| compound | symmetry | functional | result |
|---|---|---|---|
| Sc2MgO4 | R3m | DFT-PBEsol | elastic tensor component C13 90.54 GPa; elastic tensor component C33 197.7 GPa; elastic tensor component C44 66.93 GPa; Poisson's ratio νH in the Hill approximation 0.323; vL (polycrystal) 8.110 km s⁻¹; transverse acoustic velocity vT in polycrystalline form 4.149 km s⁻¹ |
| ordered In0.2Al0.8Sb | I-4m2 | DFT-PBEsol | elastic tensor component C13 39.00 GPa; elastic tensor component C33 75.51 GPa; elastic tensor component C44 34.52 GPa; Poisson's ratio νH in the Hill approximation 0.276; empirically estimated Vickers hardness 4.092 GPa; vL (polycrystal) 4.377 km s⁻¹ |